According to r²SCAN, the point defect Va_{Fe}[0] in PtFeTa₄ in P4/mcc, no. 124 (supercell of 24 atoms) has an average outward displacement of the defect's nearest neighbors of -0.036 angstrom and a maximum host-atom displacement Δr_max of 0.057 angstrom. At the r²SCAN level, the point defect W_{Sc}[0] in WScRa₂O₆ in Fm-3m, no. 225 (supercell of 40 atoms) shows an average outward displacement of the defect's nearest neighbors of -0.047 angstrom and a maximum host-atom displacement Δr_max of 0.047 angstrom. According to r²SCAN, a neutral Fe vacancy in La2Fe2GeSi in P4mm (24-atom cell) has an average outward displacement of the defect's nearest neighbors of -0.021 angstrom and a maximum host-atom displacement Δr_max of 0.098 angstrom. At the r²SCAN level, the point defect Va_{Cu}[0] (next to 1 Al, 4 Cu and 4 Ti) in AlCu₂Ti in P4mm, no. 99 (supercell of 48 atoms) (remark: doubtful: the result may have an error that comes from the set-up or the analysis) shows an average outward displacement of the defect's nearest neighbors of -0.103 angstrom. At the r²SCAN level, the point defect Va_{Ti}[0] (site 2 of 2) in BiTi₄N₂S in P-6m2, no. 187 (supercell of 32 atoms) shows an average outward displacement of the defect's nearest neighbors of 0.058 angstrom and a maximum host-atom displacement Δr_max of 0.087 angstrom. According to r²SCAN, the point defect Va_{Nb}[0] in AgNbHf₂ in P4/mmm, no. 123 (supercell of 32 atoms) has an average outward displacement of the defect's nearest neighbors of -0.105 angstrom and a maximum host-atom displacement Δr_max of 0.105 angstrom. According to GGA-PBEsol, the point defect Mn_{Sc}[0] in Pt₉MnSc₂ in P4/mmm, no. 123 (supercell of 24 atoms) has an average outward displacement of the defect's nearest neighbors of -0.020 angstrom and a maximum host-atom displacement Δr_max of 0.031 angstrom. At the r²SCAN level, the point defect Va_{Ru}[0] (site 2 of 2) in Al₁₆Ru₇Ti₆ in Fm-3m, no. 225 (supercell of 29 atoms) shows an average outward displacement of the defect's nearest neighbors of -0.013 angstrom and a maximum host-atom displacement Δr_max of 0.577 angstrom. According to r²SCAN, the point defect Sn_{Se}[0] (next to 6 Pb) in SnCd₂Pb₂Se₅ in C2/m, no. 12 (supercell of 30 atoms) has an average outward displacement of the defect's nearest neighbors of 0.000 angstrom and a maximum host-atom displacement Δr_max of 0.097 angstrom. According to r²SCAN+D3(BJ), the point defect Va_{Se}[0] (site 5 of 6) in ordered In₀.₃₇₅Ga₀.₆₂₅Se₀.₇₅S₀.₂₅ in Pm, no. 6 (supercell of 32 atoms) has an average outward displacement of the defect's nearest neighbors of -0.127 angstrom and a maximum host-atom displacement Δr_max of 0.529 angstrom. At the r²SCAN+rVV10 level, a neutral O vacancy in CoCNO2H5Cl2 in C2/c (48-atom cell) shows an average outward displacement of the defect's nearest neighbors of -0.842 angstrom and a maximum host-atom displacement Δr_max of 1.510 angstrom. According to r²SCAN, the point defect Va_{Si}[0] (site 6 of 6) in GeSi₃C₃Sn in P1, no. 1 (supercell of 32 atoms) has an average outward displacement of the defect's nearest neighbors of 0.255 angstrom and a maximum host-atom displacement Δr_max of 0.279 angstrom.